First-principles data

| Formula | Symmetry | Functional | DOS within ~0.2 eV of EF [states/eV per atom] | Spin polarisation near the Fermi level [%] | Largest single-site spin moment (m_max) [μ_B] |
|---|---|---|---|---|---|
| Fe₅Co₂ | C2/m | PBEsol | 0.696 | -14.87 | 2.534 |